{"compound": "MnFeS2", "space_group": "No. 115", "system": "-1.5% (001) biaxial strain, out-of-plane dimension fixed", "method": "PBEsol+DMFT", "remark": "not the ground state", "largest lasting magnetic moment of any d shell in the paramagnetic regime [Bohr magnetons]": 1.737, "maximum short-time (τ = 0) d-shell moment [Bohr magnetons]": 2.580, "m*/m_band": 3.065}